First-principles data

Formula, Symmetry, System, Method, Remark, Result
the reaction SiH2F* → SiHF* + H* on Ru(0001), -, -, r2SCAN+rVV10//rev-vdW-DF2, not checked against measurements; a bond is so stretched that an adsorbate may be little more than its pieces, reaction energy (each species adsorbed separately) -0.16 eV
InGaZnO4 in a low-density amorphous state at 5.53 g/cm³, -, "In atom (neighbours O at 2.09, 2.14, 2.17, 2.19, 2.22 and 2.50 Å; nearest metal Zn at 2.96 Å; 4.31 Å from the defect) at an O vacancy holding one H (charge 0; as H on metal; the missing O was bonded to 3 In and 1 Ga; nearest metals Ga at 1.9 Å, In at 2.3 Å, In at 2.5 Å, In at 2.8 Å and In at 2.9 Å)", DFT-r2SCAN, not checked against measurements; a learned potential made the glass; this method's Ga and In couplings were 30 to 70% too small in two measured radicals; the isotropic part lacks core polarization; this form is never the stable one in HSE06, isotropic ¹¹⁵In hyperfine coupling 35.2 MHz; principal ¹¹⁵In hyperfine value (smallest in size) 33.0 MHz; principal ¹¹⁵In hyperfine value (middle in size) 33.3 MHz; principal ¹¹⁵In hyperfine value (largest in size) 39.3 MHz
amorphous SiO2 with 4.1 OH/nm², -, "band of the rock of CH2 bonded to C and N (mixed with the rock of CH3 bonded to C; rock of CH3 bonded to N; the higher in wavenumber of 2 such; 2 modes per cell) at the reacting site before the step O-H* + O-Hf(NEtMe)3* → (O)2Hf(NEtMe)2* + HNEtMe (earlier: Hf(NEtMe)4 binds at O-H and loses NEtMe as HNEtMe), 1.5 nm² cell", rev-vdW-DF2, "such values missed their lab check in r2SCAN+rVV10; one small patch, and a learned potential made the glass", harmonic wavenumber (intensity-weighted mean) 1130 cm-1
"Si(100)-(2×1):OH,H (1 OH + 1 H per dimer, all OH on one side of the row)", -, "reaction O-H* + BCl3 → O-BCl2* + HCl (first ligand exchange), 1.18 nm² cell", rev-vdW-DF2//r2SCAN+rVV10, not checked against measurements, "adsorption energy before reaction (negative if bound) -1.05 eV; reaction energy (from the separated reactants to the separated products) -0.68 eV; reaction energy (from the separated reactants to the adsorbed products, before desorption) -0.88 eV; desorption energy of the gaseous product 0.20 eV"
monoclinic HfO2, P21/c, "Ba atom occupying a Hf lattice site, with the pure elements as reservoirs", r2SCAN with HSE06 band edges, not converged with the cell's size; not checked against measurements, formation energy with Fermi level in mid gap 6.66 eV; most stable charge with Fermi level in mid gap -2 e